Relaxed structures from a DFT study of Al(CH3)2 adsorbed on Al/Co-terminated CoAl(110) precovered with 3.3 CH2CHCH2 per nm²

They can include metastable forms and reference structures, such as a clean host or a free molecule. Learned potentials proposed many of the starting structures, and made any amorphous part.

A slab (Al33C11Co32H21), relaxed in rev-vdW-DF2 with the first 32 atoms held:
97
Lattice="9.8332 0 0 -3.2777 9.2708 0 0 0 25" pbc="T T F"
Al 0 0 6
Co 2.458 0 6
Al 4.917 0 6
Co 7.375 0 6
Co -0.819 2.318 6
Al 1.639 2.318 6
Co 4.097 2.318 6
Al 6.555 2.318 6
Al -1.639 4.635 6
Co 0.819 4.635 6
Al 3.278 4.635 6
Co 5.736 4.635 6
Co -2.458 6.953 6
Al 0 6.953 6
Co 2.458 6.953 6
Al 4.917 6.953 6
Co 0.819 1.159 8.007
Al 3.278 1.159 8.007
Co 5.736 1.159 8.007
Al 8.194 1.159 8.007
Al 0 3.477 8.007
Co 2.458 3.477 8.007
Al 4.917 3.477 8.007
Co 7.375 3.477 8.007
Co -0.819 5.794 8.007
Al 1.639 5.794 8.007
Co 4.097 5.794 8.007
Al 6.555 5.794 8.007
Al -1.639 8.112 8.007
Co 0.819 8.112 8.007
Al 3.278 8.112 8.007
Co 5.736 8.112 8.007
Al 1.65 2.316 10.003
Co 4.108 2.313 10
Al 6.57 2.329 10.038
Co 9.009 2.326 9.989
Al -1.637 4.632 10.035
Co 0.83 4.633 10.023
Al 3.273 4.625 10.017
Co 5.731 4.64 9.998
Co -2.45 6.958 10.012
Co 2.444 6.96 9.996
Al 4.916 6.951 10.041
Al 6.542 9.241 10.017
Co -0.814 9.261 9.992
Al 1.638 9.268 10.019
Co 4.105 9.267 10
Al 0.007 6.962 10.053
Co 0.785 1.102 11.917
Co 5.747 1.13 12.019
Al 3.235 1.175 11.998
Al 8.175 1.195 11.987
Al 0.045 3.404 12.008
Al 4.977 3.429 12.005
Co 4.032 5.697 12.005
Al 1.616 5.821 12.017
Al 6.514 5.82 11.961
Al -1.566 8.108 12.049
Al 3.327 8.062 11.96
Co 2.495 3.436 12.075
Co 7.409 3.549 12.144
Co -0.823 5.759 12.058
Co 0.883 8.179 12.115
Co 5.759 8.127 12.184
C 2.944 5.448 13.851
C 1.998 8.713 13.918
Al 0.142 0.325 13.971
C 5.774 0.817 13.999
C 3.141 2.955 13.977
C 2.311 4.115 13.984
C 8.354 4.11 14.02
C -0.958 5.482 14.047
C 6.957 3.831 14.125
H 5.206 6.967 14.062
C 0.613 8.381 14.106
H 3.981 5.46 14.238
H 2.735 7.949 14.215
H 4.193 3.125 14.252
H 6.783 0.877 14.435
H -0.794 3.317 14.356
H 6.327 4.678 14.433
H 2.376 6.223 14.39
H 2.742 2.055 14.456
H 1.34 4.056 14.486
H 0.017 5.56 14.546
H -1.654 6.197 14.514
C 5.658 7.867 14.496
H -0.02 9.188 14.503
H 5.102 1.484 14.554
H 6.661 2.898 14.603
H 0.381 7.424 14.575
H 4.888 8.334 15.134
H 6.469 7.502 15.155
C 0.378 1.11 15.779
H 0.892 2.082 15.796
H 9.223 1.248 16.254
H 0.946 0.423 16.43

A slab (Al33C11Co32H21), relaxed in rev-vdW-DF2 with the first 32 atoms held:
97
Lattice="9.8332 0 0 -3.2777 9.2708 0 0 0 25" pbc="T T F"
Al 0 0 6
Co 2.458 0 6
Al 4.917 0 6
Co 7.375 0 6
Co -0.819 2.318 6
Al 1.639 2.318 6
Co 4.097 2.318 6
Al 6.555 2.318 6
Al -1.639 4.635 6
Co 0.819 4.635 6
Al 3.278 4.635 6
Co 5.736 4.635 6
Co -2.458 6.953 6
Al 0 6.953 6
Co 2.458 6.953 6
Al 4.917 6.953 6
Co 0.819 1.159 8.007
Al 3.278 1.159 8.007
Co 5.736 1.159 8.007
Al 8.194 1.159 8.007
Al 0 3.477 8.007
Co 2.458 3.477 8.007
Al 4.917 3.477 8.007
Co 7.375 3.477 8.007
Co -0.819 5.794 8.007
Al 1.639 5.794 8.007
Co 4.097 5.794 8.007
Al 6.555 5.794 8.007
Al -1.639 8.112 8.007
Co 0.819 8.112 8.007
Al 3.278 8.112 8.007
Co 5.736 8.112 8.007
Co 2.453 0.002 9.992
Al 4.921 0.001 9.991
Co -0.814 2.321 9.991
Al 1.652 2.318 10.048
Co 4.085 2.327 10.006
Al 6.559 2.309 10.025
Co 0.814 4.636 10.007
Al 3.274 4.632 10.032
Co 5.738 4.625 9.995
Al 8.192 4.626 10.033
Co -2.46 6.963 10.002
Al 0.004 6.954 10.035
Co 2.475 6.953 9.994
Al 4.924 6.959 10.048
Co 4.108 9.25 9.994
Al -3.275 9.261 10.03
Co 5.713 1.085 11.943
Co 0.804 1.115 12.038
Al 3.254 1.148 12.05
Al 8.153 1.17 11.96
Al 0.069 3.421 12.012
Al 4.982 3.405 12.014
Co 4.112 5.742 12.036
Al 6.529 5.816 11.97
Al 1.598 5.861 12
Al -1.537 8.054 12.038
Co 0.892 8.179 11.99
Co 2.503 3.529 12.114
Co 7.41 3.463 12.112
Co -0.855 5.728 12.052
Al 3.332 8.073 12.087
Co 5.802 8.16 12.132
C 0.661 0.86 14.028
C -1.41 4.112 13.952
C 3.503 4.142 13.981
C 4.008 5.511 14.029
C -1.292 5.569 14.02
C 6.721 8.75 13.998
C 7.174 3.421 14.122
C 2.113 3.819 14.086
C 5.325 8.456 14.101
H 4.202 3.359 14.304
H -0.509 3.551 14.252
Al 1.27 8.737 14.263
H 7.962 0.03 14.4
H 1.462 4.645 14.398
H 7.622 6.03 14.425
H -2.408 7.983 14.356
H 1.646 0.948 14.505
H -0.046 1.55 14.519
H 7.216 2.41 14.535
H 5.002 5.585 14.491
H 3.321 6.224 14.5
H 1.853 2.882 14.579
H 6.36 4.011 14.562
H -0.424 5.946 14.567
H 5.034 7.531 14.596
H 5.247 1.862 15.127
C 4.493 1.111 15.405
H 3.516 1.622 15.411
H 1.423 6.276 15.476
C 1.405 7.349 15.699
H 2.31 7.579 16.29
H 4.695 0.814 16.449
H 0.551 7.535 16.377

A slab (Al33C11Co32H21), relaxed in rev-vdW-DF2 with the first 32 atoms held:
97
Lattice="9.8332 0 0 -3.2777 9.2708 0 0 0 25" pbc="T T F"
Al 0 0 6
Co 2.458 0 6
Al 4.917 0 6
Co 7.375 0 6
Co -0.819 2.318 6
Al 1.639 2.318 6
Co 4.097 2.318 6
Al 6.555 2.318 6
Al -1.639 4.635 6
Co 0.819 4.635 6
Al 3.278 4.635 6
Co 5.736 4.635 6
Co -2.458 6.953 6
Al 0 6.953 6
Co 2.458 6.953 6
Al 4.917 6.953 6
Co 0.819 1.159 8.007
Al 3.278 1.159 8.007
Co 5.736 1.159 8.007
Al 8.194 1.159 8.007
Al 0 3.477 8.007
Co 2.458 3.477 8.007
Al 4.917 3.477 8.007
Co 7.375 3.477 8.007
Co -0.819 5.794 8.007
Al 1.639 5.794 8.007
Co 4.097 5.794 8.007
Al 6.555 5.794 8.007
Al -1.639 8.112 8.007
Co 0.819 8.112 8.007
Al 3.278 8.112 8.007
Co 5.736 8.112 8.007
Co 2.452 0.002 9.992
Al 4.921 0.001 9.991
Co -0.814 2.321 9.991
Al 1.652 2.318 10.048
Co 4.085 2.327 10.005
Al 6.559 2.309 10.026
Co 0.814 4.636 10.007
Al 3.275 4.632 10.031
Co 5.738 4.625 9.995
Al 8.192 4.627 10.033
Co -2.459 6.963 10.002
Al 0.004 6.954 10.035
Co 2.475 6.954 9.994
Al 4.924 6.96 10.048
Al -3.275 9.262 10.03
Co 4.108 9.25 9.994
Co 5.711 1.084 11.943
Co 0.804 1.116 12.038
Al 3.253 1.149 12.049
Al 8.152 1.171 11.96
Al 0.069 3.422 12.012
Al 4.982 3.405 12.014
Co 4.113 5.744 12.035
Al 6.529 5.816 11.969
Al 1.598 5.862 12
Al -1.537 8.055 12.039
Co 0.892 8.18 11.989
Co 2.504 3.531 12.112
Co 7.41 3.465 12.113
Co -0.853 5.729 12.054
Al 3.332 8.073 12.088
Co 5.802 8.161 12.132
C 0.663 0.865 14.029
C -1.398 4.12 13.951
C 3.514 4.148 13.977
C 4.018 5.516 14.028
C -1.279 5.577 14.024
C 6.723 8.756 13.998
C 7.185 3.429 14.122
C 2.123 3.825 14.083
C 5.326 8.463 14.1
H -0.497 3.559 14.248
H 4.214 3.365 14.297
Al 1.272 8.748 14.26
H 7.964 0.038 14.398
H 1.473 4.651 14.398
H 7.637 6.039 14.431
H -2.408 7.989 14.357
H 1.647 0.953 14.506
H -0.044 1.557 14.518
H 7.229 2.418 14.537
H 5.013 5.59 14.488
H 3.332 6.229 14.5
H 1.863 2.889 14.577
H 6.372 4.018 14.565
H -0.408 5.952 14.569
H 5.033 7.54 14.597
H 5.263 1.851 15.165
C 4.477 1.121 15.405
H 3.516 1.66 15.366
H 1.453 6.288 15.472
C 1.419 7.361 15.695
H 2.318 7.604 16.292
H 0.559 7.534 16.369
H 4.622 0.817 16.456

A slab (Al33C11Co32H21), relaxed in rev-vdW-DF2 with the first 32 atoms held:
97
Lattice="9.8332 0 0 -3.2777 9.2708 0 0 0 25" pbc="T T F"
Al 0 0 6
Co 2.458 0 6
Al 4.917 0 6
Co 7.375 0 6
Co -0.819 2.318 6
Al 1.639 2.318 6
Co 4.097 2.318 6
Al 6.555 2.318 6
Al -1.639 4.635 6
Co 0.819 4.635 6
Al 3.278 4.635 6
Co 5.736 4.635 6
Co -2.458 6.953 6
Al 0 6.953 6
Co 2.458 6.953 6
Al 4.917 6.953 6
Co 0.819 1.159 8.007
Al 3.278 1.159 8.007
Co 5.736 1.159 8.007
Al 8.194 1.159 8.007
Al 0 3.477 8.007
Co 2.458 3.477 8.007
Al 4.917 3.477 8.007
Co 7.375 3.477 8.007
Co -0.819 5.794 8.007
Al 1.639 5.794 8.007
Co 4.097 5.794 8.007
Al 6.555 5.794 8.007
Al -1.639 8.112 8.007
Co 0.819 8.112 8.007
Al 3.278 8.112 8.007
Co 5.736 8.112 8.007
Co -0.81 2.32 9.995
Al 1.652 2.323 10.045
Co 4.095 2.326 9.999
Al 6.568 2.321 10.01
Co 0.808 4.633 10.001
Al 3.277 4.629 10.031
Co 5.735 4.628 9.997
Al 8.19 4.628 10.023
Co -2.461 6.961 9.993
Al 0.008 6.958 10.046
Co 2.473 6.958 10.01
Al 4.925 6.962 10.042
Al 1.628 9.247 10.021
Al -3.276 9.265 10.027
Co -0.819 9.266 10.011
Co 4.104 9.26 9.985
Co 5.718 1.105 11.934
Co 0.811 1.117 12.046
Al 3.257 1.19 11.996
Al 8.149 1.167 11.969
Al 0.059 3.416 12.016
Al 4.977 3.406 12.022
Co -0.863 5.73 12.037
Al 1.607 5.81 11.951
Co 4.097 5.756 12.047
Al 6.52 5.811 11.965
Al -1.58 8.046 12.006
Co 2.499 3.548 12.134
Co 7.41 3.468 12.101
Al 3.362 8.112 12.053
Co 5.803 8.151 12.118
Co 0.871 8.137 12.159
C -1.445 4.099 13.939
Al 5.039 0.429 14.031
C 0.68 0.881 14.038
C 3.448 4.082 14.009
C 4.019 5.433 14.034
C -1.37 5.561 13.992
H 0.718 7.015 13.965
C -3.017 8.751 13.969
C 7.157 3.392 14.111
C 2.038 3.873 14.103
C 5.442 8.362 14.103
H -0.533 3.567 14.254
H -2.258 8.018 14.29
H 4.093 3.264 14.36
H 1.453 4.756 14.403
H 7.513 5.989 14.365
H 1.663 1.014 14.511
H -0.064 1.525 14.537
H 7.209 2.376 14.506
H 6.328 3.962 14.547
H 5.011 5.47 14.508
H 3.361 6.168 14.521
H 4.764 9.155 14.459
H 1.692 2.962 14.591
H -0.556 5.943 14.62
H 5.232 7.403 14.576
C 1.031 7.882 14.57
H 1.885 7.529 15.178
H 0.194 8.124 15.246
C 4.991 1.309 15.817
H 5.384 2.328 15.917
H 3.939 1.321 16.155
H 5.534 0.672 16.538

A slab (Al33C11Co32H21), relaxed in rev-vdW-DF2 with the first 32 atoms held:
97
Lattice="9.8332 0 0 -3.2777 9.2708 0 0 0 25" pbc="T T F"
Al 0 0 6
Co 2.458 0 6
Al 4.917 0 6
Co 7.375 0 6
Co -0.819 2.318 6
Al 1.639 2.318 6
Co 4.097 2.318 6
Al 6.555 2.318 6
Al -1.639 4.635 6
Co 0.819 4.635 6
Al 3.278 4.635 6
Co 5.736 4.635 6
Co -2.458 6.953 6
Al 0 6.953 6
Co 2.458 6.953 6
Al 4.917 6.953 6
Co 0.819 1.159 8.007
Al 3.278 1.159 8.007
Co 5.736 1.159 8.007
Al 8.194 1.159 8.007
Al 0 3.477 8.007
Co 2.458 3.477 8.007
Al 4.917 3.477 8.007
Co 7.375 3.477 8.007
Co -0.819 5.794 8.007
Al 1.639 5.794 8.007
Co 4.097 5.794 8.007
Al 6.555 5.794 8.007
Al -1.639 8.112 8.007
Co 0.819 8.112 8.007
Al 3.278 8.112 8.007
Co 5.736 8.112 8.007
Co 2.469 0.002 9.996
Al 4.926 -0.001 10.025
Co -0.814 2.302 9.994
Al 1.641 2.322 10.031
Co 4.085 2.326 10.006
Al 6.556 2.313 9.991
Al -1.638 4.632 10.035
Co 0.817 4.64 10.007
Al 3.282 4.623 10.048
Co 5.732 4.64 9.992
Co 2.457 6.947 9.991
Al 0.008 6.958 10.033
Al 4.926 6.953 10.03
Co 7.365 6.951 10.002
Co 4.12 9.267 9.994
Al 6.552 9.262 10.048
Co 5.799 1.208 11.943
Al 3.367 1.121 12.014
Co 0.873 1.162 12.036
Co 7.335 3.386 11.99
Al -0.077 3.493 12.001
Al 4.918 3.504 12.049
Al 1.714 5.747 12.012
Al 6.643 5.718 12.038
Co 4.133 5.824 12.038
Al -1.668 8.13 11.97
Al 3.252 8.148 11.96
Al 8.25 1.12 12.087
Co 2.423 3.416 12.113
Co -0.769 5.849 12.053
Co 5.711 8.033 12.132
Co 0.844 8.082 12.113
C 1.054 1.333 14.029
C 2.179 2.26 13.979
C 4.332 6.04 14.028
C -0.77 6.31 14.021
C 0.566 6.901 13.951
C 5.461 6.976 14
C 2.028 3.679 14.086
C 0.807 8.308 14.122
C 5.26 8.389 14.098
H 3.15 1.857 14.298
Al 6.931 2.833 14.261
H 1.393 6.235 14.25
H 1.034 4.021 14.403
H 6.421 6.578 14.363
H -1.508 7.026 14.425
H 4.246 8.702 14.393
H 1.311 0.369 14.491
H 0.155 1.747 14.499
H 4.585 5.084 14.505
H 3.441 6.468 14.519
H 1.776 8.6 14.536
H 2.828 4.232 14.579
H -0.841 5.365 14.567
H -0.017 8.882 14.565
H 6.026 8.982 14.596
H 4.912 1.37 15.141
C 5.364 2.336 15.407
H 4.552 3.082 15.403
H -0.528 3.512 15.469
C 8.287 3.175 15.693
H 8.369 2.249 16.292
H 7.828 3.924 16.366
H 5.712 2.259 16.452
